## tetragonal perovskite BTO, Mo in an interstitial position (Mo_i)
HSE06 results
remark: the perfect host is probably unstable at 0 K
d_min(Mo–O), q = +6: 1.75 Å
d_min(Mo–O), q = +5: 1.82 Å
d_min(Mo–O), q = +4: 1.89 Å
d_min(Mo–O), q = +3: 1.96 Å
d_min(Mo–O), q = +2: 2.03 Å
d_min(Mo–O), q = +1: 2.07 Å

## TiSi2 (titanium disilicide) (space group No. 70), interstitial H (H_i) diffusion, cell with a shortest and c longest, at the highest transition state on the (001) in-plane diffusion path, H neighbored by 2 Si and 1 Ti
r2SCAN results
remark: rough, from a coarse k-mesh
V_rel: 2.8 Å³

## CO2 adsorbed on α-cristobalite SiO2(101) with 4.9 Si-CH3 per nm², coverage 0.61 per nm², reacted: C2H3O2 (with CH3 from the surface, on Si)
ωB97M-V//r2SCAN+rVV10 results
remark: not checked against measurements; other products may be lower
reactive adsorption energy from the gas (negative if exothermic): -0.92 eV

## gaseous TeCl(NHMe)
PBE0-D3(BJ) results
dipole moment μ: 2.43 D
orbital energy of the HOMO: -6.30 eV
theoretical frontier orbital energy gap: 4.37 eV
zero-point energy (ZPE): 145.6 kJ mol⁻¹
S°(298 K): 345 J/(mol K)
wavenumber of the strongest IR-active mode in the harmonic approximation: 530 cm^-1

## Si substituting for Al at the Σ3 (112)[1-10] symmetric tilt grain boundary in L12 Al3Sc, solute coverage of 0.61 nm⁻²
r2SCAN + Landauer transport results
remark: this method missed its lab check on pure metals' clean boundaries; may not be converged
excess specific resistance relative to the clean boundary: -0.010 fΩ m²
specific resistance: 1.77 fΩ m²
mean reflection coefficient for electrons: 49.9 %
G/A (Landauer): 0.2817 ×10¹⁵ S/m²

## amorphous Al2O3 with 7.2×10¹⁴ OH/cm², Mo(CO)6 adsorbed on a full inhibitor layer of isopropanol (bound by iPrOH + OH* → C3H7O* + H2O; 3.6 per nm²), less one molecule per cell,, surface cell area 1.11 nm², p = 10 Pa
transition-state theory on HSE06-D3(BJ)//r2SCAN+rVV10 results
remark: not checked against measurements; one patch of a glass that a learned potential made; the slab has a lower form; with estimated vibrations
log10 θ_mol,eq (fractional, non-reactive) at 250 °C: -6.7

## [Al(C4H5NO4)(H2O)3]⁺ in aqueous solution, octahedral, singlet, ligand bound by 1 amine N and 2 carboxyl O; ligand, in any protonation state: L-aspartate
B3LYP-D4/C-PCM with no outer waters results
harmonic wavenumber of the highest-frequency mode: 3807 cm^-1

## SiHI3* → SiHI2* + I* on the Si-terminated Mo3Si(110) surface
rev-vdW-DF2 results
remark: not checked against measurements
energy change of the surface reaction, each species adsorbed on its own: -0.45 eV

## R3m InGaZnO4 with H substituted for 1.56% of the O atoms (7.7×10²⁰ cm⁻³), crystal with Ga and Zn in separate layers, periodic array of neutral dopants, site beside 1 Ga and 3 Zn, at the undoped r2SCAN lattice, no spin-orbit coupling
TASK on r2SCAN geometries results
remark: the same calculation in HSE06 missed its lab check
electron optical mass parallel to c for the rigid-band host at equal carrier concentration: 0.414 m0
optical effective mass for E ⊥ c (pure host, rigid bands, equal electron count): 0.396 m0

## lone W adatom on W(110) strained biaxially by −1.5%
transition-state theory on PBEsol with r2SCAN+rVV10's prefactor results
remark: not checked against measurements
surface-diffusion hop rate per path, lowest-barrier direction, 25 °C: 0.00022 s⁻¹
surface-diffusion hop rate per path, lowest-barrier direction, 100 °C: 0.34 s⁻¹
surface-diffusion hop rate per path, lowest-barrier direction, 250 °C: 1500 s⁻¹
surface-diffusion hop rate per path, lowest-barrier direction, 400 °C: 150000 s⁻¹

## amorphous Ga-Zn mixed oxide with a molar Ga-to-Zn ratio of 2:1, Zn atom (bonded to 3 O at 1.84 to 1.90 Å), quenched structure 2, no defects
r2SCAN results
remark: such values missed their lab check; a learned potential made the glass
⁶⁷Zn quadrupolar coupling constant C_Q: 61.5 MHz
asymmetry parameter of the nuclear quadrupole interaction: 0.21

## dissociation of adsorbed SiFN(CH3)2 into adsorbed N(CH3)2 and adsorbed SiF on the Ru/Si-terminated (110) surface of CsCl-type RuSi
RPBE//rev-vdW-DF2 results
forward activation barrier from the adsorbed reactant: 1.02 eV

## clean (110) surface of RuAl, etch step ClF3(g) → Cl (on 1 Al and 2 Ru) + F (on 1 Al and 2 Ru) + F (on 1 Ru) + F (on 2 Al) (ClF3 breaking its Cl-F bond), 1.00 nm² supercell
rev-vdW-DF2//r2SCAN+rVV10 results
remark: not checked against measurements; its electronic state is in doubt; r2SCAN+rVV10's magnetism here may be an artefact
reaction energy with the separated reactants as the zero of energy: -9.36 eV

## gaseous ReO3, name: rhenium trioxide
ωB97M-V without VV10//ωB97X-D3(BJ) results
remark: not checked against measurements
isotropic static electronic polarizability: 6.63 Å³

## clean CoSi2(111) with the surface stacking sequence Si/Co/Si, surface Co atom (bonded to 7 Si, and to Cl of the adsorbate; 0.5 Å below the adsorbate-free surface's top heavy atom) beside reacted SiH2Cl2 (split into ClH2Si (on Co and Si) and Cl (on Co and Si)), coverage = 0.91/nm2
r2SCAN ΔSCF on r2SCAN+rVV10 geometries results
remark: its lab check passed, but had no case like this; its calibration, in a metal, may not carry over; other products may be lower
BE(Co 2p3/2) relative to the Fermi edge with single-line experimental calibration: 778.25 eV

## slab model of the orthorhombic Pbcn HfO2 (101) surface (free-standing, 8 cation layers), indexed in a 4.9 × 5.7 × 5.2 Å basis, double-sided H2O adsorption, 3 per side per 41 Å² cell
one-shot HSE06 on r2SCAN+rVV10 orbitals and geometries results
remark: not checked against measurements; sensitive to the arrangement of H
ionization potential change ΔI compared with the bare slab (bulk valence band top to vacuum level, both faces averaged): -0.33 eV

## pristine (001) facet of monoclinic-phase WO3, ordered monolayer of the sulfonic acid C4H10O3S (R-SO3H → RSO3* + H*, R = butyl, H* on a surface anion)
r2SCAN+rVV10 on rev-vdW-DF2 geometries results
remark: this kind of calculation missed its lab check; at one density or more, protons moved, so the layer isn't quite the equation's product
surface coverage giving the lowest energy per molecule, out of 1.84 and 3.69: 1.84 molecules/nm²

## dissociation of adsorbed HCOOH into adsorbed CHOH and O on Mo(110) with 2.3 preadsorbed Cp ligands per nm², supercell area of 1.75 nm²
rev-vdW-DF2 results
remark: this method missed its lab check on clean surfaces' barriers; the barrier may be too high, as the path starts above the reactants' lowest state; the clean surface's cell may differ in width
transition-state energy relative to that on the clean surface, both referenced to the gas phase: 0.13 eV

## hydroxylated monoclinic ZrO2(-111), with 4.5 bridging OH per nm², reaction O-H* + Mo(NMe2)4 → O-Mo(NMe2)3* + HNMe2 (Mo(NMe2)4 = tetrakis(dimethylamido)molybdenum), 1.33 nm² cell, gas at 10 Pa
transition-state theory on rev-vdW-DF2//r2SCAN+rVV10 results
remark: this method missed its lab check on sticking probabilities; a lower path may exist; includes a rearrangement of the surface; its electronic state is in doubt
activation energy for reaction out of the adsorbed state from the Arrhenius equation at 250 °C: 0.31 eV
log10(k/s⁻¹) from the adsorbed state at 250 °C: 9.4

## the gas-phase dissociative electron attachment e⁻ + Rh(allyl) → Rh + allyl⁻
CCSD(T)//ωB97X-D3(BJ) results
remark: not checked against measurements; some of this molecule's thresholds have a large triples correction; a ground state's spin is unsure; an atom's spin-orbit lowering may be too small
thermochemical threshold E_th(0 K): 2.79 eV

## the gas-phase reaction MoO2Cl2 + NH3 → MoO2Cl(NH2) + HCl
CCSD(T)//PBE0-D3(BJ) results
remark: not checked against measurements; the barrier from the reactants' complex may be much higher
enthalpy of activation at 298 K (one step, relative to separated reactants): 69.6 kJ mol⁻¹

## cubic indium(III) oxide, N–N complex (NO–NO), charge +1, spin 1/2, about C2 symmetry, nucleus: O with 4 In at 2.13 to 2.24 Å, 2.77 Å from the atom with the most spin, mean of 2 alike
HSE06 results
spin-up minus spin-down p occupation in the atom's PAW sphere: 0.021 electrons

## gaseous Si(CF3)Cl2, name: dichloro(trifluoromethyl)silicon
r2SCAN-D4//ωB97X-D3(BJ) results
remark: this method's mean absolute error is over its lab check's limit
adiabatic EA: 2.81 eV

## 3rd TS for Si-O cleavage with HF2⁻(aq) as the etching species and the SiF3-OSiH3 cluster standing in for SiO2, 3 further explicit waters, etchant at 1 mol/L, associative path; at this point: H transfer
B3LYP-D4/C-PCM results
silicon–oxygen separation along the bond to the leaving group: 1.844 Å
imaginary frequency magnitude: 525 cm^-1